Simulation summary

Q: What does a search for other structures (r²SCAN+rVV10, from learned potentials' guesses) give for Hg4Se3S (space group P-4m2)?
A: The height above the crystal of the lowest other structure that a search finds is -27 meV per atom.

Task: estimate the a search for other structures (r²SCAN, from learned potentials' guesses) result for W4TiHf (space group F-43m).
Answer: height above the crystal of the lowest other structure that a search finds 0.0 meV per atom